Relaxed structures from a DFT study of CoCp(CO)2 adsorbed on β-Si3N4(0001) with 6.0 NH2 and 6.0 NH per nm²

They can include metastable forms and reference structures, such as a clean host or a free molecule. Learned potentials proposed many of the starting structures, and made any amorphous part.

A slab (C7CoH50N69O2Si45), relaxed in r2SCAN+rVV10 with the first 60 atoms held:
174
Lattice="13.1581 0 0 -6.5791 11.3953 0 0 0 30" pbc="T T F"
H 10.907 0.976 5
H 6.859 1.361 5
H 1.971 1.461 5
H 4.328 4.775 5
H 0.28 5.159 5
H 8.55 5.26 5
H -2.251 8.573 5
H 6.859 8.957 5
H 1.971 9.058 5
H 4.546 1.866 5.36
H -0.657 2.727 5.36
H 9.268 3.005 5.359
H -2.033 5.664 5.36
H 5.922 6.525 5.36
H 2.689 6.803 5.359
H 4.546 9.463 5.36
H -0.657 10.323 5.36
H -3.89 10.602 5.359
N 8.772 0 6.197
Si 10.487 0.212 6.197
Si 7.731 1.379 6.197
Si 1.52 2.207 6.197
N -0.203 2.392 6.197
N 4.609 2.426 6.197
N 8.752 2.779 6.197
N 2.193 3.798 6.197
Si 3.908 4.011 6.197
Si 1.152 5.177 6.197
Si 8.099 6.006 6.197
N -1.97 6.225 6.197
N 6.376 6.191 6.197
N 2.173 6.577 6.197
N -4.386 7.597 6.197
Si -2.672 7.809 6.197
Si 7.731 8.975 6.197
Si 1.52 9.804 6.197
N -0.203 9.989 6.197
N 4.609 10.023 6.197
N -4.406 10.375 6.197
N 4.386 0 7.649
N 10.985 1.02 7.649
N 1.97 1.372 7.649
N 6.782 1.406 7.649
Si 5.059 1.591 7.649
Si -1.152 2.42 7.649
Si 9.251 3.586 7.649
N -2.193 3.799 7.649
N 4.406 4.818 7.649
N 0.203 5.205 7.649
N 8.549 5.171 7.649
Si -1.52 5.389 7.649
Si 5.427 6.218 7.649
Si 2.672 7.384 7.649
N 4.386 7.597 7.649
N -2.173 8.617 7.649
N 1.97 8.969 7.649
N 6.782 9.003 7.649
Si 5.059 9.188 7.649
Si -1.152 10.017 7.649
Si -3.908 11.183 7.649
N 8.773 0 9.131
Si 10.493 0.2 9.102
Si 7.738 1.39 9.102
Si 1.506 2.208 9.101
N -0.219 2.391 9.095
N 4.617 2.413 9.095
N 8.761 2.792 9.095
N 2.193 3.798 9.129
Si 3.914 3.998 9.101
Si 1.159 5.189 9.101
Si 8.086 6.006 9.102
N -1.963 6.211 9.095
N 6.361 6.19 9.094
N 2.18 6.591 9.095
N -4.386 7.597 9.132
Si -2.665 7.798 9.102
Si 7.738 8.987 9.102
Si 1.506 9.805 9.103
N -0.219 9.989 9.096
N 4.618 10.01 9.095
N -4.398 10.389 9.095
N 10.99 1.002 10.557
N 1.952 1.376 10.554
N 6.796 1.419 10.557
Si 5.076 1.589 10.557
Si -1.162 2.406 10.557
Si 9.247 3.6 10.557
N 4.41 4.803 10.551
N 0.215 5.217 10.554
N 8.534 5.175 10.556
Si -1.504 5.385 10.556
Si 5.416 6.206 10.555
Si 2.667 7.401 10.557
N 4.386 7.596 10.648
N -2.169 8.6 10.557
N 1.951 8.973 10.557
N 6.795 9.017 10.557
Si 5.075 9.183 10.556
Si -1.163 10.006 10.558
Si -3.912 11.199 10.557
N 4.386 0.001 10.651
N -2.191 3.797 10.652
N -0.153 2.418 11.941
N 4.57 2.459 11.937
N 8.753 2.724 11.939
N 6.422 6.213 11.937
N -2.014 6.252 11.939
N 2.171 6.527 11.939
N -0.159 10.014 11.941
N 4.56 10.047 11.938
N -4.407 10.323 11.94
Si 10.471 0.223 12.016
Si 7.72 1.363 12.023
Si 1.545 2.211 12.016
Si 3.9 4.03 12.016
Si 1.146 5.162 12.014
Si 8.116 6.006 12.019
Si -2.682 7.824 12.019
Si 7.723 8.959 12.02
Si 1.535 9.802 12.023
N 2.195 3.801 12.174
N -4.386 7.596 12.185
N 2.189 11.394 12.184
H 4.162 1.828 12.625
H 9.506 2.685 12.626
H -0.487 3.117 12.605
H -2.425 5.619 12.625
H 2.928 6.479 12.622
H 6.075 6.879 12.626
H 4.136 9.413 12.616
H -3.651 10.28 12.621
H -0.498 10.693 12.622
N 10.928 1.123 13.424
N 6.722 1.291 13.431
N 2.118 1.391 13.422
N 4.323 4.938 13.422
N 0.147 5.085 13.427
N 8.675 5.175 13.431
N -2.243 8.724 13.43
N 6.722 8.888 13.427
N 2.103 8.976 13.429
H 11.919 1.296 13.519
H 1.82 0.442 13.593
H 6.059 2.037 13.585
H 8.352 4.226 13.56
H 5.301 5.114 13.599
H -0.492 5.856 13.568
H 1.814 8.021 13.579
H -1.263 8.93 13.564
H 6.044 9.624 13.563
H 10.53 0.774 14.285
H 7.212 1.055 14.283
H 2.148 1.954 14.26
H 3.842 4.635 14.256
H 0.68 4.883 14.264
H 8.584 5.711 14.282
H -2.674 8.396 14.283
H 7.206 8.659 14.284
H 2.07 9.512 14.285
H -0.106 2.582 14.945
C 0.137 2.729 15.985
O 2.473 6.459 16.207
O 4.543 2.802 16.293
H -0.758 4.719 16.42
C 2.232 5.351 16.399
H 1.361 0.941 16.508
C 3.463 3.165 16.451
Co 1.85 3.702 16.7
C 0.911 1.874 16.812
C -0.203 3.861 16.769
C 0.989 2.448 18.132
C 0.302 3.673 18.105
H 0.2 4.369 18.921
H 1.513 2.024 18.973

A slab (C7CoH50N69O2Si45), relaxed in r2SCAN+rVV10 with the first 60 atoms held:
174
Lattice="13.1581 0 0 -6.5791 11.3953 0 0 0 30" pbc="T T F"
H 10.907 0.976 5
H 6.859 1.361 5
H 1.971 1.461 5
H 4.328 4.775 5
H 0.28 5.159 5
H 8.55 5.26 5
H -2.251 8.573 5
H 6.859 8.957 5
H 1.971 9.058 5
H 4.546 1.866 5.36
H -0.657 2.727 5.36
H 9.268 3.005 5.359
H -2.033 5.664 5.36
H 5.922 6.525 5.36
H 2.689 6.803 5.359
H 4.546 9.463 5.36
H -0.657 10.323 5.36
H -3.89 10.602 5.359
N 8.772 0 6.197
Si 10.487 0.212 6.197
Si 7.731 1.379 6.197
Si 1.52 2.207 6.197
N -0.203 2.392 6.197
N 4.609 2.426 6.197
N 8.752 2.779 6.197
N 2.193 3.798 6.197
Si 3.908 4.011 6.197
Si 1.152 5.177 6.197
Si 8.099 6.006 6.197
N -1.97 6.225 6.197
N 6.376 6.191 6.197
N 2.173 6.577 6.197
N -4.386 7.597 6.197
Si -2.672 7.809 6.197
Si 7.731 8.975 6.197
Si 1.52 9.804 6.197
N -0.203 9.989 6.197
N 4.609 10.023 6.197
N -4.406 10.375 6.197
N 4.386 0 7.649
N 10.985 1.02 7.649
N 1.97 1.372 7.649
N 6.782 1.406 7.649
Si 5.059 1.591 7.649
Si -1.152 2.42 7.649
Si 9.251 3.586 7.649
N -2.193 3.799 7.649
N 4.406 4.818 7.649
N 0.203 5.205 7.649
N 8.549 5.171 7.649
Si -1.52 5.389 7.649
Si 5.427 6.218 7.649
Si 2.672 7.384 7.649
N 4.386 7.597 7.649
N -2.173 8.617 7.649
N 1.97 8.969 7.649
N 6.782 9.003 7.649
Si 5.059 9.188 7.649
Si -1.152 10.017 7.649
Si -3.908 11.183 7.649
N 8.772 0 9.132
Si 10.493 0.201 9.102
Si 7.738 1.389 9.102
Si 1.506 2.208 9.103
N -0.219 2.392 9.096
N 4.617 2.413 9.096
N 8.76 2.791 9.095
N 2.193 3.799 9.131
Si 3.914 3.998 9.103
Si 1.159 5.189 9.101
Si 8.084 6.007 9.1
N -1.961 6.211 9.095
N 6.36 6.189 9.095
N 2.181 6.591 9.095
N -4.386 7.597 9.129
Si -2.665 7.797 9.101
Si 7.738 8.987 9.101
Si 1.506 9.804 9.102
N -0.219 9.989 9.096
N 4.617 10.011 9.095
N -4.399 10.389 9.095
N 10.989 1.004 10.557
N 1.952 1.377 10.558
N 6.795 1.418 10.557
Si 5.075 1.586 10.558
Si -1.163 2.409 10.557
Si 9.246 3.601 10.556
N 4.411 4.8 10.558
N 0.216 5.218 10.557
N 8.532 5.174 10.553
Si -1.503 5.386 10.556
Si 5.415 6.206 10.557
Si 2.668 7.4 10.556
N 4.386 7.597 10.648
N -2.168 8.599 10.555
N 1.951 8.973 10.557
N 6.794 9.015 10.553
Si 5.076 9.184 10.556
Si -1.164 10.005 10.558
Si -3.914 11.198 10.558
N 4.385 -0.001 10.651
N -2.193 3.8 10.651
N -0.157 2.421 11.94
N 4.565 2.452 11.941
N 8.752 2.725 11.938
N 6.419 6.215 11.939
N -2.019 6.251 11.94
N 2.178 6.522 11.938
N -0.158 10.013 11.941
N 4.566 10.051 11.937
N -4.412 10.322 11.938
Si 10.477 0.227 12.019
Si 7.723 1.362 12.019
Si 1.538 2.206 12.024
Si 3.901 4.025 12.023
Si 1.15 5.158 12.016
Si 8.113 6.007 12.013
Si -2.687 7.826 12.017
Si 7.72 8.958 12.018
Si 1.537 9.805 12.021
N 8.772 -0.001 12.185
N 2.195 3.796 12.185
N 8.769 7.595 12.175
H 4.147 1.819 12.622
H 9.504 2.687 12.624
H -0.5 3.091 12.626
H -2.459 5.611 12.601
H 2.939 6.471 12.615
H 6.083 6.894 12.622
H 4.161 9.417 12.626
H -3.662 10.285 12.628
H -0.499 10.69 12.623
N 10.918 1.127 13.431
N 6.724 1.293 13.43
N 2.099 1.377 13.431
N 4.333 4.93 13.429
N 0.142 5.108 13.424
N 8.677 5.175 13.423
N -2.258 8.724 13.428
N 6.722 8.873 13.424
N 2.099 8.973 13.428
H -0.498 5.885 13.518
H 1.788 0.429 13.584
H 11.901 1.32 13.561
H 6.056 2.038 13.565
H 8.327 4.236 13.561
H 5.305 5.157 13.579
H 1.802 8.017 13.561
H -1.284 8.938 13.588
H 6.076 9.63 13.594
H 10.499 0.778 14.283
H 7.221 1.079 14.283
H 2.06 1.918 14.284
H 3.886 4.633 14.285
H 0.645 4.939 14.285
H 8.59 5.735 14.263
H -2.741 8.437 14.269
H 7.225 8.62 14.263
H 2.055 9.506 14.284
H -2.218 5.985 14.929
C -2.436 6.155 15.971
O 6.355 6.477 16.206
O -4.585 10.027 16.333
C 7.445 6.786 16.401
H -1.411 8.077 16.436
H 9.386 4.445 16.467
C -4.381 8.903 16.478
Co -4.081 7.228 16.705
C 9.895 5.341 16.789
C -2.02 7.25 16.769
C -3.299 5.896 18.116
C -2.536 7.075 18.104
H -2.387 7.751 18.93
H 9.311 5.494 18.954
